α-Ga2O3 (R-3c, No. 167), substitutional Mo on the Ga site (Mo_Ga), direction-averaged, q = +3, n_def = 1e20 cm⁻³, carrier-phonon scattering not included
functional: HSE06 (partly with r2SCAN force constants) + T-matrix and Boltzmann transport
remark: the same calculation in r2SCAN missed its lab check on dopants that give free carriers; the defect's scattering is probably a little low; the change in the bonds probably reaches beyond the atoms calculated
relative decrease in lattice thermal conductivity κ_L at 300 K: 17 %
Δ(1/κ) at 300 K: 14 m K/kW

C (Fd-3m, No. 227), substitutional Si dopant (Si_C), N_defect = 1E+20 cm-3, zero defect charge
functional: PBEsol (partly with r2SCAN force constants) + T-matrix and Boltzmann transport
remark: the same calculation in r2SCAN missed its lab check
relative decrease in lattice thermal conductivity κ_L at 300 K: 60 %
Δ(1/κ) at 300 K: 0.65 m K/kW